Simulation summary

Crystal, System, Theory, Remark, BE(C 1s) relative to E_vac of the surface prior to adsorption (single-line experimental calibration) [eV]
am-SiO2 with a surface OH concentration of 4.1 per nm², "C atom (in C3H7AlO; bonded to H, O and 2 C) of the adsorbed product of the step O-H* + O-AlMe(OiPr)* → (O)2Al(OiPr)* + CH4 (earlier: AlMe2(OiPr) monomer binds at O-H and loses Me as CH4), at a coverage of 0.69/nm²", r²SCAN ΔSCF on r²SCAN+rVV10 geometries, "its lab check passed, but had no case like this; one small patch, and a learned potential made the glass; the surface is metastable, as it has a lower form; the product may have lower forms", 292.49